Computed values

RbH2IBr2 (Cm), gap: HSE06, wavelength: 589, thickness: 500 by PBE with spin-orbit coupling, by independent particles and with the shift to HSE06's gap, at 589 nm -> index of refraction at λ = 589 nm with spin–orbit interaction (if hν is below the direct bandgap) 1.82, SOC-included birefringence at 589 nm (if the photon energy is less than the direct gap) 0.294
AuKS2 (C2/m), gap: HSE06, wavelength: 589, thickness: 500 by r2SCAN with spin-orbit coupling, by independent particles and with the shift to HSE06's gap, at 589 nm -> index of refraction at λ = 589 nm with spin–orbit interaction (if hν is below the direct bandgap) 2.66, SOC-included birefringence at 589 nm (if the photon energy is less than the direct gap) 1.406
HgAsO3 (P-31m), gap: HSE06, wavelength: 589, thickness: 500 by r2SCAN with spin-orbit coupling, by independent particles and with the shift to HSE06's gap, at 589 nm -> index of refraction at λ = 589 nm with spin–orbit interaction (if hν is below the direct bandgap) 2.09, SOC-included birefringence at 589 nm (if the photon energy is less than the direct gap) 0.338
Nb2MgPb3O9 (P-3m1), gap: HSE06, wavelength: 589, thickness: 500 by PBE with spin-orbit coupling, by independent particles and with the shift to HSE06's gap, at 589 nm -> index of refraction at λ = 589 nm with spin–orbit interaction (if hν is below the direct bandgap) 2.72, SOC-included birefringence at 589 nm (if the photon energy is less than the direct gap) 0.067
LiBiC2O6 (R-3), gap: HSE06, wavelength: 589, thickness: 500 by r2SCAN with spin-orbit coupling, by independent particles and with the shift to HSE06's gap, at 589 nm -> index of refraction at λ = 589 nm with spin–orbit interaction (if hν is below the direct bandgap) 2.02, SOC-included birefringence at 589 nm (if the photon energy is less than the direct gap) 0.270
RbKBr6 (P2/m), gap: HSE06, wavelength: 589, thickness: 500 by r2SCAN with spin-orbit coupling, by independent particles and with the shift to HSE06's gap, at 589 nm -> index of refraction at λ = 589 nm with spin–orbit interaction (if hν is below the direct bandgap) 2.11, SOC-included birefringence at 589 nm (if the photon energy is less than the direct gap) 0.736
PbCO3 (R3m), gap: HSE06, wavelength: 589, thickness: 500 by PBE with spin-orbit coupling, by independent particles and with the shift to HSE06's gap, at 589 nm -> index of refraction at λ = 589 nm with spin–orbit interaction (if hν is below the direct bandgap) 2.11, SOC-included birefringence at 589 nm (if the photon energy is less than the direct gap) 0.308